At the GGA-PBE level, SiC4 (R3m) (-1% biaxial strain in the (0001) plane) shows a strain normal to the (0001) plane of 0.192 %.
According to r²SCAN, TiMoCo<sub>6</sub> (P-6m2, No. 187) (-1.2% biaxial strain in the (0001) plane) has a strain normal to the (0001) plane of 0.686 %.
At the r²SCAN+rVV10 level, brucite-type H<sub>2</sub>CoO<sub>2</sub> (-1% biaxial strain in the (0001) plane) shows a strain normal to the (0001) plane of 0.883 %.
At the GGA-PBE level, Zn2SSe (P3m1) (+1% biaxial strain in the (0001) plane) shows a strain normal to the (0001) plane of -0.580 %.
At the GGA-PBEsol level, Li2IrReO6 (R3) (+1% biaxial strain in the (0001) plane) shows a strain normal to the (0001) plane of -1.131 %.
At the GGA-PBEsol level, LaPd2 (P6/mmm) (-2% biaxial strain in the (0001) plane) shows a strain normal to the (0001) plane of 2.973 %.
According to PBE+D3(BJ), Hf3Ta2S6Se4 (P3m1) (+1.2% biaxial strain in the (0001) plane) has a strain normal to the (0001) plane of -0.523 %.
According to GGA-PBE, hexagonal pentatantalum trisilicide (+2% biaxial strain in the (0001) plane) has a strain normal to the (0001) plane of -1.037 %.